A Hf atom occupying a Ti lattice site (site 1 of 2) in NbSi8Ti3 (Cm) (on 1 of 6 sublattice sites) was studied in SCAN, where its near-Fermi-level density of states (DOS, window half-width ≈ 0.4 eV) equals 0.323 states/eV per atom.
ordered Hf0.6Zr0.4N (C2/m) was studied in vdW-DF-cx, where its near-Fermi-level density of states (DOS, window half-width ≈ 0.4 eV) equals 0.308 states/eV per atom.